Formula & Space group & Case & Method & Result \\
\hline
Hf2ZrMoN4 & P3m1 & +2% biaxial strain in the (0001) plane & vdW-DF-C09 & density of electronic states g(E) within roughly 0.2 eV on either side of the Fermi level 0.352 states/eV per atom \\
SnHgSeTe & Pmm2 & -2% uniaxial strain along [001] & PW91 & density of electronic states g(E) within roughly 0.2 eV on either side of the Fermi level 0.200 states/eV per atom; mean magnitude of the group velocity on the Fermi surface 6.727 10⁵ m/s \\
cubic ordered Hf0.5Zr0.5Mo2 & F-43m, #216 & at 10 GPa & DFT (r2SCAN) & density of electronic states g(E) within roughly 0.2 eV on either side of the Fermi level 0.488 states/eV per atom \\
HfTaTi2Si4 & Pmmm & at 12 GPa & optB88-vdW & density of electronic states g(E) within roughly 0.2 eV on either side of the Fermi level 0.498 states/eV per atom \\
hexagonal NbSTe & P-6m2, #187 & on the lattice of ReSTe & DFT (PBEsol) & density of electronic states g(E) within roughly 0.2 eV on either side of the Fermi level 1.127 states/eV per atom \\
tetragonal La2MoSbS2 & P-4m2, #115 & - & DFT (PBE) & density of electronic states g(E) within roughly 0.2 eV on either side of the Fermi level 0.772 states/eV per atom \\
orthorhombic Mg6CuSb & Amm2, #38 & - & r2SCAN+SOC & density of electronic states g(E) within roughly 0.2 eV on either side of the Fermi level 0.268 states/eV per atom \\
trigonal SbBP2 & P3m1, #156 & - & DFT (PBEsol) & density of electronic states g(E) within roughly 0.2 eV on either side of the Fermi level 0.388 states/eV per atom; mean magnitude of the group velocity on the Fermi surface 7.380 10⁵ m/s \\